Calculated properties

formula	case	theory	remark	EA [eV]
SnBiSbS4	sheet, two layers, turned 180°, S over S	PBE	doubtful	5.1
WS2	sheet, two layers, parallel, S over W	HSE06@PBE	doubtful	3.6
InSe (indium selenide)	two-dimensional (2D) nanosheet, bilayer, parallel stacking, Se over Se	PBE+D3(BJ)	-	4.5
MoTe2 (molybdenum telluride)	two-dimensional (2D) nanosheet, bilayer, parallel stacking, Te over Te	r2SCAN	-	3.8